MnSr₂O₄ (space group P2₁/c, monoclinic) was studied in r2SCAN+U, where its Pugh's ductility index (B/G) equals 2.54, its longitudinal speed of sound equals 5.12 km/s, its S-wave velocity V_S equals 2.60 km/s, its mean sound speed equals 2.92 km/s, its Debye temperature (Θ_D) equals 354 K and its theoretical minimum κ_L equals 0.95 W/m·K. YAgSnSe3 (space group Cmcm) was studied in r2SCAN meta-GGA, where its hole effective mass along b equals 0.56 m0, its a-axis hole effective mass equals 0.92 m0 and its effective hole mass along the crystallographic c axis equals 4.2 m0. Rh₃SmSi₂ (space group P6/mmm, hexagonal) was studied in r2SCAN meta-GGA, where its interband contribution to ε_2 at 3 eV equals 11 and its interband contribution to ε_2 at 5 eV equals 6.6. Within r2SCAN meta-GGA, VTiB (space group Cmcm, orthorhombic) is found to have a resistivity–mean free path product along the worst axis of 18.5 ×10⁻¹⁶ Ω m². Within r2SCAN meta-GGA, Tl₃Sm (space group Pm-3m, cubic) is found to have a mean Bader effective charge Q_B of Sm of 1.40 e and a mean Bader effective charge Q_B of Tl of -0.47 e. LaRbSe₂ (space group R-3m, rhombohedral) was studied in r2SCAN+rVV10, where its rigidity modulus equals 21.3 GPa, its E-modulus equals 53.4 GPa, its Poisson ratio (ν) equals 0.26, its volumetric mass density equals 4.72 g/cm3, its bulk modulus equals 36.2 GPa and its Ranganathan–Ostoja-Starzewski anisotropy index equals 0.72. La2(CN2)NBr (space group Cmmm) was studied in r2SCAN meta-GGA, where its ⟨V_Bader⟩(La) equals 20.5 Å3, its ⟨V_Bader⟩(C) equals 6.7 Å3, its ⟨V_Bader⟩(N) equals 16.8 Å3 and its ⟨V_Bader⟩(Br) equals 33.6 Å3. Within r2SCAN+rVV10, C11H12F6 (space group P-1) is found to have an energy above the hull (EAH) of 180 meV atom⁻¹, a cohesive energy per atom of 4.66 eV/atom and a volumetric mass density of 1.66 g/cm3. Co₄MnSc (space group F-43m, cubic) was studied in r2SCAN meta-GGA, where its atomic volume equals 13.0 Å³/atom. Within r2SCAN meta-GGA, gamma-CuMoO4 (space group P-1) is found to have an energy above the hull (EAH) of 16 meV atom⁻¹, a cohesive energy per atom of 5.12 eV/atom and a volumetric mass density of 4.86 g/cm3. Within r2SCAN+rVV10, SmPSe₄ (space group P-1, triclinic) (remark: 4f levels left out) is found to have an energy above the hull (EAH) of 0.0 meV atom⁻¹ and a volumetric mass density of 4.99 g/cm3. Within r2SCAN meta-GGA, Al₂AgY₆ (space group Immm, orthorhombic) is found to have a net magnetization of 0.09 μ_B/atom.